Simulation summary

When AgB$_2$F$_8$Rb [Amm2] is calculated with AM05 (remark: doubtful: the cell and its end members may not have kept one structure), the energy of mixing from RbBF4 and AgBF4 in the Cmcm structure is 20.49 meV/atom.